## CaGaO2Br (space group C2/m)
HSE results
calculated least direct gap: 5.03 eV
calculated band gap with spin-orbit coupling: 4.78 eV

## HfZr3S8 (space group R-3m)
r2SCAN+rVV10 results
bulk modulus: 36 GPa

## Ta3ZnN (space group Cmcm)
r²SCAN results
states at Fermi level with spin-orbit coupling: 0.32 per eV per atom
cohesive energy with spin-orbit coupling: 6.39 eV/atom

## Zr2NiGa8 (space group P4/mmm)
r²SCAN results
interband ε2 (0.5 eV): 131
interband ε2 (0.75 eV): 64
interband ε2 (1 eV): 37
interband ε2 (1.25 eV): 32
interband ε2 (1.5 eV): 27
interband ε2 (2 eV): 20

## Fe3Cr2V(PO4)6 (space group P1)
r2SCAN+U results
distance to the next valence band of its spin: 0.21 eV
distance to the valence top of the other spin: 1.63 eV

## KTiVF6 (space group C2/c)
HSE results
calculated least direct gap: 2.86 eV

## ZrTiCu2 (space group Fm-3m)
r²SCAN results
unscreened plasma energy of free electrons: 3.97 eV
lowest plasmon: 14.00 eV
plasmonic quality −ε1/ε2 at 633 nm: 0.22
sunlight absorbed by an opaque piece: 43 %
daylight through a 10 nm film: 43 %
mean interband ε2 from 800 to 2500 nm: 38

## Ba2SrAl2Ge2 (space group Immm)
r²SCAN results
colour CIELAB (L*): 71
colour CIELAB (a*): 1
colour CIELAB (b*): -2
colour CIELAB (C*): 2